Calculations on CuC2S2 (C2/m) with r2SCAN+rVV10 yield a crystallographic density D_x of 3.44 g/cm³, a decomposition energy (negative if stable) of 171 meV per atom, a cohesive energy (E_coh) of 5.10 eV/atom and a DOS at E_F of 0.37 per eV per atom.
Calculations on Tl6SnI10 (R3) with r2SCAN+rVV10 yield a crystallographic density D_x of 6.59 g/cm³, a decomposition energy (negative if stable) of 21 meV per atom and a cohesive energy (E_coh) of 2.50 eV/atom.